Calculated properties

- NbSF2 (P4/mmm), biaxially strained by -3% in the (001) plane: SevenNet-l3i5 (machine-learned potential) mean atomic volume 19.2 A^3/atom